crystal & symmetry & method & high-frequency dielectric constant ε$_∞$ & refractive index n & optical anisotropy Δn & sub-bandgap reflectance & high-frequency polarizability α$_∞$ [Å³ per formula unit] \\
\hline
WOI$_3$ & P4$_2$/mnm & HSE06 & 7.59 & 2.75 & 0.526 & 0.218 & 25.0 \\
Sn$_2$SeS$_3$ & P-1 & HSE06 & 6.61 & 2.57 & 0.551 & 0.193 & 22.6 \\